Calculated properties

When monoclinic TaO5P in No. 9 is calculated with r²SCAN, the frequency of the strongest IR mode is 1040 cm-1, the intensity of the strongest IR band is 2422 km/mol, the sum of IR intensities is 11193 km/mol and the highest polar longitudinal optical phonon frequency is 1241 cm-1.
When orthorhombic NiMg3O4 in No. 65 (at T = 300 K) is calculated with r2SCAN+U, the single-grain lattice thermal conductivity κ_l (a axis, 100 nm grain) is 15 W/(m K), the intragrain lattice thermal conductivity along b for a grain size of 100 nm is 13 W/(m K) and the phonon thermal conductivity in the c direction inside one 100 nm grain is 18 W/(m K).
When electrons in ZnSnF4 in P-1 is calculated with r2SCAN + spin-orbit coupling, the Seebeck coefficient (1e+18 cm⁻³ doping, 900 K) is -597 μV/K, the Seebeck coefficient (1e+19 cm⁻³ doping, 900 K) is -400 μV/K, the Seebeck coefficient (1e+20 cm⁻³ doping, 900 K) is -211 μV/K and the Seebeck coefficient (1e+21 cm⁻³ doping, 900 K) is -93 μV/K.
When orthorhombic Ni4Mn in No. 71 is calculated with GGA-PBEsol, the Drude plasma energy ħω_p in the majority-spin channel is 3.3 eV, the N(E_F) for majority spin is 0.71 per eV per atom, the e–ph coupling parameter λ_maj of majority-spin electrons is 0.54, the transport e-ph coupling strength of majority-spin electrons is 0.50, the minority-spin plasma energy is 2.6 eV and the minority-spin DOS at E_F is 0.89 per eV per atom.
We ran r²SCAN on tetragonal Pt8Ti in No. 139 and found that its electron–phonon mass-enhancement parameter λ is 0.36, its relative contribution of the three lowest phonon branches to λ is 22 %, its superconducting critical temperature T_c is 0.00 K, its anisotropic T_c is 0.13 K, its electronic specific heat coefficient γ including electron-phonon enhancement is 28 mJ/(K² mol of formula units) and its density of states at the Fermi level for both spins is 0.96 per eV per atom.
When Ge4Te3Se in R3m is calculated with r2SCAN+rVV10, the lattice vibrational free energy at 50 K is 19 meV atom⁻¹, the lattice vibrational free energy at 100 K is 12 meV atom⁻¹, the lattice vibrational free energy at 200 K is -16 meV atom⁻¹, the lattice vibrational free energy at 298 K is -56 meV atom⁻¹, the lattice vibrational free energy at 600 K is -222 meV atom⁻¹ and the lattice vibrational free energy at 1000 K is -503 meV atom⁻¹.
When monoclinic AgOF2 in No. 5 is calculated with r2SCAN+rVV10, the first moment of the normalized silver partial phonon density of states is 141 cm-1, the first moment of the normalized oxygen partial phonon density of states is 347 cm-1 and the first moment of the normalized fluorine partial phonon density of states is 271 cm-1.
When cubic ordered In0.125Ga0.875As in No. 216 is calculated with HSE06 + spin-orbit coupling, the intrinsic carrier concentration at 600 K is 4.6e+14 per cm³ and the intrinsic carrier concentration at 900 K is 2.4e+16 per cm³.
When rhombohedral Al4CdAs4Se in No. 160 is calculated with r²SCAN (remark: without LO-TO splitting), the highest-frequency Γ mode without LO–TO splitting is 392 cm-1.
When holes in ZnBeS2 in P-4m2 is calculated with r2SCAN + spin-orbit coupling, the Seebeck coefficient (1e+18 cm⁻³ doping, 600 K) is 636 μV/K, the Seebeck coefficient (1e+19 cm⁻³ doping, 600 K) is 438 μV/K, the Seebeck coefficient (1e+20 cm⁻³ doping, 600 K) is 248 μV/K and the Seebeck coefficient (1e+21 cm⁻³ doping, 600 K) is 106 μV/K.
When orthorhombic SnCrAgSe4 in No. 74 is calculated with r²SCAN, the rms vibrational amplitude of Sn in the a direction at 298 K is 0.113 Å, the b-axis RMS displacement of Sn at 298 K is 0.096 Å, the rms vibrational amplitude of tin in the c direction at 298 K is 0.098 Å, the rms vibrational amplitude of Se in the a direction at 298 K is 0.096 Å, the b-axis RMS displacement of Se at 298 K is 0.096 Å and the rms vibrational amplitude of selenium in the c direction at 298 K is 0.095 Å.
We ran r²SCAN on orthorhombic Y4O4Se3 in No. 38 and found that its high-frequency edge of the phonon DOS is 590 cm-1 and its frequency of the highest longitudinal optical (LO) mode at the Γ point is 553 cm-1.
When orthorhombic Ga2CaSe2S2 in No. 66 (at T = 300 K) is calculated with r²SCAN, the phonon thermal conductivity (κ_ph) is 1.5 W/(m K), the isotopically pure lattice thermal conductivity is 1.5 W/(m K), the lattice thermal conductivity including grain-boundary scattering (100 nm grains) is 1.3 W/(m K), the lattice heat diffusivity is 0.93 mm²/s, the C_V is 1.60 MJ/(m³ K) and the heat-capacity-weighted anharmonic linewidth (% of frequency) is 3.6.
We ran r2SCAN + spin-orbit coupling on hole carriers in monoclinic Re2Th2Si2C in No. 12 (remark: The undoped crystal's own electrons and holes change the coefficient by 10 μV/K or more up to 10²¹ per cm³ at 300 K, up to 10²¹ at 600 K and up to 10²¹ at 900 K, and the second set's often at heavier doping and lower temperature too. Those values, of which some even have their sign reversed, hang on the overlap, and on giving electrons and holes the same relaxation time. r2SCAN can close a real gap. HSE06 gives these bands no gap) and found that its Seebeck coefficient (1e+18 cm⁻³ doping, 300 K) is -9 μV/K, its Seebeck coefficient (1e+19 cm⁻³ doping, 300 K) is -8 μV/K, its Seebeck coefficient (1e+20 cm⁻³ doping, 300 K) is -5 μV/K and its Seebeck coefficient (1e+21 cm⁻³ doping, 300 K) is 18 μV/K.
When electrons in Ba3SbBO3 in P63/mmc is calculated with HSE06 + spin-orbit coupling, the Seebeck coefficient (1e+18 cm⁻³ doping, 900 K) is -775 μV/K, the Seebeck coefficient (1e+19 cm⁻³ doping, 900 K) is -576 μV/K, the Seebeck coefficient (1e+20 cm⁻³ doping, 900 K) is -379 μV/K and the Seebeck coefficient (1e+21 cm⁻³ doping, 900 K) is -186 μV/K.
When tetragonal Sc3C4 in No. 128 is calculated with r²SCAN, the one-dimensional rms displacement of Sc atoms at 0 K is 0.041 Å and the one-dimensional rms displacement of C atoms at 0 K is 0.057 Å.
We ran r2SCAN + spin-orbit coupling on orthorhombic ZrPbS3 in No. 62 and found that its Seebeck coefficient α at 900 K without doping is -217 μV/K.
When Cd4TeSe3 in P-43m is calculated with r2SCAN and r2SCAN+rVV10 (remark: signs depend on the cell's orientation), the ionic contribution to the Pockels coefficient r41 is 0.63 pm/V.
We ran HSE06 + spin-orbit coupling on electrons in InGaSb2 in I-42d and found that its maximum PF/τ at 300 K is 8.3 ×10¹⁰ W/(m K² s), its maximum PF/τ at 600 K is 27 ×10¹⁰ W/(m K² s) and its maximum PF/τ at 900 K is 52 ×10¹⁰ W/(m K² s).
We ran r2SCAN + spin-orbit coupling on hole carriers in triclinic Ag5AsSe4 in No. 1 (remark: The undoped crystal's own electrons and holes change the coefficient by 10 μV/K or more up to 10¹⁸ per cm³ at 900 K, and the second set's often at heavier doping and lower temperature too. Those values hang on the gap, and on giving electrons and holes the same relaxation time. r2SCAN usually makes a gap too narrow. HSE06 gives these bands a gap of 1.52 eV) and found that its Seebeck coefficient (1e+18 cm⁻³ doping, 900 K) is 522 μV/K, its Seebeck coefficient (1e+19 cm⁻³ doping, 900 K) is 480 μV/K, its Seebeck coefficient (1e+20 cm⁻³ doping, 900 K) is 286 μV/K and its Seebeck coefficient (1e+21 cm⁻³ doping, 900 K) is 110 μV/K.
We ran r²SCAN on hexagonal Ga2Ni3Sc in No. 194 and found that its phonon energy at which the cumulative resistivity at 77 K reaches 50% of its total is 15 meV.
We ran r²SCAN on S in P3221 (remark: signs depend on the cell's orientation) and found that its d11 (SHG) is 0.39 pm/V.
When mobile electrons in rhombohedral V2Sr3O8 in No. 166 is calculated with r2SCAN + spin-orbit coupling, the Seebeck coefficient (1e+18 cm⁻³ doping, 300 K) is -694 μV/K, the Seebeck coefficient (1e+19 cm⁻³ doping, 300 K) is -496 μV/K, the Seebeck coefficient (1e+20 cm⁻³ doping, 300 K) is -300 μV/K and the Seebeck coefficient (1e+21 cm⁻³ doping, 300 K) is -120 μV/K.
When monoclinic NiZr2P in No. 11 is calculated with r²SCAN, the superconducting gap Δ is 0.020 meV, the superconducting London penetration depth is 75 nm, the coherence length is 2500 nm, the electronic specific heat coefficient γ including electron-phonon enhancement is 7.1 mJ/(K² mol of formula units), the density of states at the Fermi level for both spins is 0.56 per eV per atom and the intraband plasma frequency Ω_p is 3.1 eV.
When Na2BeGeO4 in P21/c (at 600 K) is calculated with r²SCAN, the κ_L along a is 2.4 W/(m K), the κ_L,b is 2.1 W/(m K) and the LTC along the c-axis is 1.8 W/(m K).
We ran r2SCAN+U on monoclinic NiCuF4 in No. 14 and found that its E_f is -2.1 eV/atom.
We ran r²SCAN on monoclinic Pd3NiHf3As4 in No. 6 (at T = 600 K) and found that its cubic-to-harmonic force ratio in percent at classical thermal displacements is 25, its percent 4-phonon contribution to τ⁻¹ of heat-carrying phonons is 10 and its percentage contribution of tunneling to thermal conductivity is 13.
When 1:2 ordered perovskite Nb2NiBa3O9 is calculated with r2SCAN+U, the mean α_L (100 K) is 5.8 ×10⁻⁶ K⁻¹, the mean α_L (200 K) is 8.8 ×10⁻⁶ K⁻¹, the mean α_L (300 K) is 10.1 ×10⁻⁶ K⁻¹, the mean α_L (400 K) is 10.7 ×10⁻⁶ K⁻¹, the mean α_L (500 K) is 11.0 ×10⁻⁶ K⁻¹ and the mean α_L (700 K) is 11.4 ×10⁻⁶ K⁻¹.
When R-Nb2O5 in C2/m (at 300 K) is calculated with r²SCAN, the cubic-to-harmonic force ratio in percent at classical thermal displacements is 14, the percent 4-phonon contribution to τ⁻¹ of heat-carrying phonons is 9 and the percentage contribution of tunneling to thermal conductivity is 4.
We ran r2SCAN and r2SCAN+rVV10 on monoclinic ordered AuInSe1.5S0.5 in No. 5 and found that its highest linear electro-optical (Pockels) coefficient is 8.25 pm/V, its (n³r)_max is 181 pm/V and its largest electro-optic n³r normalised to the permittivity along the field is 12.5 pm/V.
We ran r²SCAN on zinc-blende GaN in F-43m and found that its mean α_L (100 K) is 0.7 ×10⁻⁶ K⁻¹, its mean α_L (200 K) is 2.4 ×10⁻⁶ K⁻¹, its mean α_L (300 K) is 3.8 ×10⁻⁶ K⁻¹, its mean α_L (400 K) is 4.7 ×10⁻⁶ K⁻¹, its mean α_L (500 K) is 5.2 ×10⁻⁶ K⁻¹ and its mean α_L (700 K) is 5.6 ×10⁻⁶ K⁻¹. When GaN (2H, P63mc) is measured, the linear thermal expansion coefficient is 5.6 10⁻⁶/K.
When gray As in No. 166 is calculated with r2SCAN+rVV10, the rms vibrational amplitude of arsenic in the c direction at 298 K is 0.127 Å and the root-mean-square displacement of arsenic perpendicular to the c axis at 298 K is 0.092 Å.